DFT results

Q: What does optPBE-vdW give for Ca2BiS (11-20) in R-3m (6.0 Å slab) (remark: doubtful)?
A: The density of states within about 0.2 eV of the Fermi level is 0.572 states/eV per atom.

Task: estimate the PET-OMat-S (machine-learned potential) result for BeCd2ZnS4 (11-20) in R3m (5.8 Å slab).
Answer: surface energy 0.28 J/m²

Q: What does GGA-PBEsol give for Co substituting for Al (11-fold site) in IrAl3 in P63/mmc (1.85% Co)?
A: The density of states within about 0.4 eV of the Fermi level is 0.189 states/eV per atom.

Q: What does r²SCAN give for Pt5P2 in C2/c?
A: The lattice constant a is 10.87 Å, the lattice constant b is 5.410 Å, the lattice constant c is 7.465 Å, the density is 15.92 g/cm³, the mean distance to the nearest neighbour is 2.316 Å and the β of the conventional cell is 99.61 °.